DFT results

Within PBE+D3(BJ), Ga4TeSe2S (P3m1) is found to have a lattice constant a of 3.810 Å, a lattice constant c of 15.97 Å, a density of 4.934 g/cm³ and a mean distance to the nearest neighbour of 2.466 Å.

Within GGA-PBE, HfZr4N5 (I4/m) (+3.6% biaxial strain in the (100) plane) is found to have a density of states within about 0.2 eV of the Fermi level of 0.336 states/eV per atom, an energy relative to the unstrained cell of 45.55 meV/atom and a mean in-plane stress, positive in tension of 16.19 GPa.